Computed values

WC run on tetragonal PtS, Ge(S) center, 1 in 16 (remark: doubtful: the moment doesn't fit the electron count, so bands are partly filled on this k-mesh) finished: net magnetic moment of the simulation cell (spin only) = 0.832 μB, highest spin magnetic moment among all atomic sites = 0.059 μB
LDA run on cubic Li3NbO4 (space group I-43m), As(O) center (next to 5 Li and 1 Nb), 1 in 16 finished: net magnetic moment of the simulation cell (spin only) = 0.999 μB, highest spin magnetic moment among all atomic sites = 0.335 μB
r2SCAN run on C54 Al2Ru, chlorine on the ruthenium site, 1 out of 8 (remark: doubtful: the moment doesn't fit the electron count, so bands are partly filled on this k-mesh) finished: net magnetic moment of the simulation cell (spin only) = 0.710 μB, highest spin magnetic moment among all atomic sites = 0.094 μB
PBEsol run on karrooite (MgO5Ti2) (space group Cmcm), Fe(Mg) center, 1 in 6 finished: net magnetic moment of the simulation cell (spin only) = 4 μB, highest spin magnetic moment among all atomic sites = 3.448 μB
HSE06 run on rhombohedral F6FrRh (space group R-3), Cl(F) center, 1 in 18 finished: net magnetic moment of the simulation cell (spin only) = 6 μB, highest spin magnetic moment among all atomic sites = 1.185 μB
r2SCAN run on Sr2AlNbO6 (space group Fm-3m), Ni substituting for Nb, 1 in 4 (remark: doubtful) finished: net magnetic moment of the simulation cell (spin only) = 0.331 μB, highest spin magnetic moment among all atomic sites = 0.030 μB
PBEsol run on rhombohedral As2Ga4In3P5 (space group R3m), Si(Ga) center (site 3 of 4), 1 in 12 (remark: doubtful: it relaxed to a cell whose proportions differ from the given one's by over 8%) finished: net magnetic moment of the simulation cell (spin only) = 0.110 μB, highest spin magnetic moment among all atomic sites = 0.009 μB
LDA run on trigonal CF2N2Sr2 (space group P-3m1), O(F) center, 1 in 8 finished: net magnetic moment of the simulation cell (spin only) = 1 μB, highest spin magnetic moment among all atomic sites = 0.251 μB
r2SCAN run on tetragonal BaO9Sr2Ti3 (space group P4/mmm), neutral Va(O) center (site 4 of 4), 30-atom cell (remark: doubtful: the moment doesn't fit the electron count, so bands are partly filled on this k-mesh) finished: net magnetic moment of the simulation cell (spin only) = 1.342 μB, highest spin magnetic moment among all atomic sites = 0.139 μB
r2SCAN run on RbEuS2O8 (space group C2/c), neutral S vacancy, 48-atom cell finished: net magnetic moment of the simulation cell (spin only) = 26 μB, highest spin magnetic moment among all atomic sites = 6.239 μB
r²SCAN+D3(BJ) run on InGaSe2 (space group Pmma), Pb substituting for In, 1 in 8 (remark: doubtful) finished: net magnetic moment of the simulation cell (spin only) = 0.111 μB, highest spin magnetic moment among all atomic sites = 0.014 μB
PBEsol+SOC run on tetragonal Mg2SiTe4 (space group I-42m), As(Te) center, 1 in 20 finished: net magnetic moment of the simulation cell (spin only) = 0.990 μB, highest spin magnetic moment among all atomic sites = 0.311 μB, highest atom-resolved orbital moment mL in absolute value = 0.010 μB
LDA run on elpasolite-type F6FeK2Li, neutral F(i) center, 30-atom cell finished: net magnetic moment of the simulation cell (spin only) = 14 μB, highest spin magnetic moment among all atomic sites = 4.070 μB
LDA run on rhombohedral Cd7S4Se3 (space group R3), As(S) center (site 1 of 2), 1 in 8 (remark: doubtful) finished: net magnetic moment of the simulation cell (spin only) = 0.000 μB, highest spin magnetic moment among all atomic sites = 0.000 μB
TASK run on rhombohedral AgCl6Li2Tl (space group R3), Ge(Tl) center, 1 in 4 finished: net magnetic moment of the simulation cell (spin only) = 1 μB, highest spin magnetic moment among all atomic sites = 0.265 μB
r2SCAN run on cubic Co2ZnZr (space group Fm-3m), neutral Co(Zr) center, 32-atom cell (remark: doubtful: two programs disagree under PBEsol) finished: net magnetic moment of the simulation cell (spin only) = 6.241 μB
r2SCAN run on Fe3B7O13Cl (space group R3c), neutral B vacancy (site 3 of 3), 48-atom cell finished: net magnetic moment of the simulation cell (spin only) = 27 μB, highest spin magnetic moment among all atomic sites = 3.718 μB
r2SCAN run on 2H-MoTe2 (space group P63/mmc), Cu(Mo) center, 1 in 8 (remark: doubtful) finished: net magnetic moment of the simulation cell (spin only) = 1 μB, highest spin magnetic moment among all atomic sites = 0.223 μB
PBEsol run on Ruddlesden–Popper O7Sr3Ti2, Hf(Sr) center (9-fold site), 16.7% Hf (remark: doubtful: the moment doesn't fit the electron count, so bands are partly filled on this k-mesh) finished: net magnetic moment of the simulation cell (spin only) = 1.75 μB, highest spin magnetic moment among all atomic sites = 0.394 μB
optB88-vdW run on LiNbO3-type LiO3Ta, Ru(Li) center, 1 in 8 (remark: doubtful) finished: net magnetic moment of the simulation cell (spin only) = 0.002 μB, highest spin magnetic moment among all atomic sites = 0.001 μB
r²SCAN+D3(BJ)-ATM run on NaCl-type SSr, neutral H(i) center, 32-atom cell finished: net magnetic moment of the simulation cell (spin only) = 1 μB, highest spin magnetic moment among all atomic sites = 0.488 μB
r²SCAN+D3(BJ) run on monoclinic InS3Sc (space group Cc), Sb(S) center (next to 2 In and 1 Sc), 1 in 18 finished: net magnetic moment of the simulation cell (spin only) = 1 μB, highest spin magnetic moment among all atomic sites = 0.349 μB
PBEsol run on tetragonal Br6Cs2TiTl (space group I4/mmm), I(Br) center, 1 in 18 finished: net magnetic moment of the simulation cell (spin only) = 3 μB, highest spin magnetic moment among all atomic sites = 0.871 μB
r2SCAN run on BiTaO4 (space group P-1), Co substituting for Ta (site 1 of 2), 1 in 4 finished: net magnetic moment of the simulation cell (spin only) = 2 μB, highest spin magnetic moment among all atomic sites = 1.009 μB
PBEsol run on stannite-type Cu2SiTe4Zn, Sn(Zn) center, 1 in 4 (remark: doubtful) finished: net magnetic moment of the simulation cell (spin only) = 0.211 μB, highest spin magnetic moment among all atomic sites = 0.030 μB
PBEsol run on orthorhombic BaSi2 (space group Pnma), F substituting for Si (site 2 of 3), 1 in 16 finished: net magnetic moment of the simulation cell (spin only) = 0.981 μB, highest spin magnetic moment among all atomic sites = 0.074 μB
r²SCAN+rVV10 run on monoclinic CaPS3 (space group P21/c), C(P) center, 1 in 8 finished: net magnetic moment of the simulation cell (spin only) = 1 μB, highest spin magnetic moment among all atomic sites = 0.226 μB
AM05 run on monoclinic OSn2Sr6 (space group P21/c), neutral Va(O) center, 36-atom cell finished: net magnetic moment of the simulation cell (spin only) = 0.000 μB, highest spin magnetic moment among all atomic sites = 0.000 μB
LDA run on chalcopyrite AgGaSe2, Rh(Ag) center, 1 in 8 (remark: doubtful) finished: net magnetic moment of the simulation cell (spin only) = 0.327 μB, highest spin magnetic moment among all atomic sites = 0.202 μB
PBEsol run on monoclinic Ge2In2O7, Bi(Ge) center, 1 in 6 finished: net magnetic moment of the simulation cell (spin only) = 0.926 μB, highest spin magnetic moment among all atomic sites = 0.210 μB
PBEsol run on scheelite-type ScVO4 (space group I41/a), neutral O vacancy, 24-atom cell finished: net magnetic moment of the simulation cell (spin only) = 2 μB, highest spin magnetic moment among all atomic sites = 0.844 μB
r2SCAN run on orthorhombic I5In4Tl (space group Immm), neutral Va(I) center (site 1 of 3), 30-atom cell finished: net magnetic moment of the simulation cell (spin only) = 1 μB, highest spin magnetic moment among all atomic sites = 0.072 μB